Computed values

MgCaLi4Si2 (No. 160), neutral Li-site vacancy (VLi) (next to 4 Li, 3 Mg and 3 Si), 32-atom cell, from the pure elements by SevenNet-0 (machine-learned potential) -> formation energy 0.64 eV
GaAuLi2 (No. 216), neutral Au-on-Li antisite (AuLi) (next to 4 Ga and 4 Li), 32-atom cell, from the pure elements by DFT-LDA (remark: doubtful: it includes the strain energy of another functional's geometry) -> formation energy 0.26 eV
anti-CdI2-type CTa2, neutral Ta-site vacancy (VTa), 27-atom cell, C-rich by DFT (PBEsol) -> formation energy 4.71 eV
ordered In0.6Al0.4P (No. 8), neutral Al-site vacancy (VAl) (site 2 of 2), 30-atom cell, from the pure elements by PBE+D3 (remark: doubtful: it includes the strain energy of another functional's geometry) -> formation energy 4.88 eV
ordered Ge0.25Si0.75O2 (No. 10), neutral Ge-site vacancy (VGe), 48-atom cell, from the pure elements by MACE-MPA-0 (machine-learned potential) -> formation energy 9.91 eV
hexagonal close-packed Al, neutral Al self-interstitial (Al_i), 48-atom cell, from the pure elements by DFT (PBEsol) -> formation energy 2.70 eV
ordered Al0.25In0.25Ga0.5P (No. 121), neutral Ga-on-In antisite (GaIn), 32-atom cell, from the pure elements by PET-MAD-S 1.6 (machine-learned potential) -> formation energy -0.28 eV
W2SSe3 (P3m1), neutral W vacancy (next to 3 S and 3 Se), 24-atom cell, from the pure elements by PBE+D3(BJ) -> formation energy 5.33 eV
Ga2PAs (Cm), neutral P vacancy, under -0.75% of biaxial strain in the (11-20) plane ({110} on the underlying cubic axes), 36-atom cell, from the pure elements by PBEsol+D3 (remark: doubtful: it includes the strain energy of another functional's geometry) -> formation energy 3.18 eV
SnSi3CGe3 (No. 160), neutral Ge-site vacancy (VGe) (site 3 of 3), 32-atom cell, from the pure elements by optB88-vdW (remark: doubtful: it includes the strain energy of another functional's geometry) -> formation energy 2.60 eV
BiAgSeTe (R3m), neutral Bi-on-Ag antisite, 28-atom cell, from the pure elements by MACE-MPA-0 (machine-learned potential) -> formation energy 0.22 eV
ordered TiSi0.75Ge0.25 (No. 69), neutral Si-site vacancy (VSi) (next to 2 Ge, 2 Si and 8 Ti), 32-atom cell, from the pure elements by r2SCAN meta-GGA -> formation energy 1.87 eV